formula & space group & theory & shear modulus [GPa] & Young's modulus [GPa] \\
\hline
NbLi3O4 & C2/m & r2SCAN & 58 & 145 \\
Li5NaO3 & P4/nmm & r2SCAN & 67 & 157 \\
Be3ZnO4 & I-42m & r2SCAN & 115 & 289 \\
GaAgSc2 & Fm-3m & r2SCAN & 46 & 117 \\
AlPr3N & Pm-3m & r2SCAN+rVV10 & 56 & 136 \\
TiSiSe & P4/nmm & r2SCAN+rVV10 & 67 & 163 \\
MoBa3O6 & P21/c & r2SCAN & 30 & 82 \\
AuCo7As16O48 & C2/m & r2SCAN+U & 76 & 197 \\
Si5As6O25 & P1 & r2SCAN & 54 & 130 \\
AgTiTa6S14 & P63/m & r2SCAN & 25 & 65 \\
SnNb2Ta & P4/nmm & r2SCAN+rVV10 & 46 & 125 \\
Cd3LaPSe3 & R3m & r2SCAN+rVV10 & 17 & 48 \\
Co2GaGe2 & P-3m1 & r2SCAN & 65.5 & 172 \\
TiHgO3 & P21/c & r2SCAN & 33 & 86 \\
Mo2Al4O9 & C2/m & r2SCAN+U & 76 & 200 \\
GaFeCdCaO5 & P212121 & r2SCAN+U & 60 & 159 \\
Al2MnB & Pmmn & r2SCAN & 64 & 161 \\
Mo3Eu2O12 & Pba2 & r2SCAN+U & 27 & 67 \\
GaIr3 & P63/mmc & r2SCAN & 70 & 194 \\
Mg2BaSi2O7 & C2/c & r2SCAN & 43 & 106 \\
LuCoAl & Pnma & PBEsol & 49 & 128 \\
V5Zn6Li6SbO24 & P1 & r2SCAN & 23 & 63 \\
Ti3MnO8 & P2/m & r2SCAN+U & 122 & 313 \\
Y2Li2Ge3 & Cmcm & r2SCAN & 53 & 128 \\
Ga10Zn3Ge3P16 & P-43n & r2SCAN & 57 & 140 \\
WSiO5 & C2/c & r2SCAN & 61 & 148 \\
PdCuSi2O6 & Pmma & r2SCAN+U+rVV10 & 31 & 78 \\
KTaO2 & P63/mmc & r2SCAN & 104 & 258 \\
GdBiV5O14(AsO4) & C2 & r2SCAN & 22 & 57 \\
Ti2TaN3 & C2/m & r2SCAN & 181 & 454 \\
SnPbP4N8 & Pc & r2SCAN+rVV10 & 69 & 171 \\
Ti5HfN5 & C2/m & r2SCAN & 142 & 357 \\